DFT results

## a Si vacancy near the interface of pseudomorphic Si on Si0.75Ge0.25(001), 2.0 Å into the Si from interface 1, at a site bonded to 4 Si
DFT-HSE06 results
remark: one site in one model; a nearby site is lower; a lower state of another sort isn't counted; this method missed its lab check
vertical trap level above E$_{V}$ of Si$_{0.75}$Ge$_{0.25}$, charge state 0 → -1: 0.71 eV
relaxation energy after the vertical transition from charge 0 to -1: 0.20 eV
vertical trap level above E$_{V}$ of Si$_{0.75}$Ge$_{0.25}$, charge state -1 → 0: 0.38 eV
relaxation energy after the vertical transition from charge -1 to 0: 0.14 eV
mass-weighted structural difference between the equilibrium geometries in charge states 0 and -1: 3.2 amu^½ Å

## interstitial Ge near the interface of HfO2/SiO2 on Si0.75Ge0.25(001) strained to Si, 0.9 Å into the Si0.75Ge0.25 from interface 4, the lower (001) face of Si0.75Ge0.25 against SiO2, bonded to 3 O at charge +2, bonded to 2 Si at charge -1
DFT-HSE06 results
remark: one site in one model; one charge is only metastable; its depth differs with its charge; this method missed its lab check; includes rebonding
vertical trap level above E$_{V}$ of Si$_{0.75}$Ge$_{0.25}$, charge state +2 → +1: 0.99 eV
relaxation energy after the vertical transition from charge +2 to +1: 1.15 eV
mass-weighted structural difference between the equilibrium geometries in charge states +2 and +1: 36.2 amu^½ Å